rev-vdW-DF2 run on VSn3S7Se (No. 156), -2% equibiaxial strain in (0001) finished: total magnetic moment per atom = 0.1 Bohr magnetons per atom
LDA run on Mn4Co4CN (No. 123), under 1.5 GPa pressure finished: total magnetic moment per atom = 0.6 Bohr magnetons per atom
PBE run on CoAl (R-3m), spins alternating (11-20) planes finished: total magnetic moment per atom = 0.0 Bohr magnetons per atom
optB86b-vdW run on FeZn (No. 221) finished: total magnetic moment per atom = 1.0 Bohr magnetons per atom
PBE run on Rb2LiFeF6 (No. 164) finished: total magnetic moment per atom = 0.5 Bohr magnetons per atom
r²SCAN run on Co3Ag3Sn2 (No. 25) finished: total magnetic moment per atom = 0.6 Bohr magnetons per atom
LDA run on γ′-Fe4C (No. 221), alternating spin-up and spin-down (111) planes finished: total magnetic moment per atom = 0.0 Bohr magnetons per atom
PBE run on Fe2GaO4 (No. 74), +2.4% equibiaxial strain in (001) finished: total magnetic moment per atom = 0.1 Bohr magnetons per atom; vs experimental value: unstrained Fe2GaO4 (spinel, Fd-3m): saturation moment per atom = 0.667 μB (slowly cooled)
r²SCAN run on LiPd2CrO4 (No. 59) finished: total magnetic moment per atom = 0.4 Bohr magnetons per atom
r²SCAN run on Rb6Co2O5 (No. 136) finished: total magnetic moment per atom = 0.0 Bohr magnetons per atom
r²SCAN run on HfCr3N4 (No. 221) (remark: not the ground state) finished: total magnetic moment per atom = 1.1 Bohr magnetons per atom
PBE run on β-Co finished: total magnetic moment per atom = 1.6 Bohr magnetons per atom; vs experimental value: saturation moment per atom = 1.7 μB (close-packed cubic)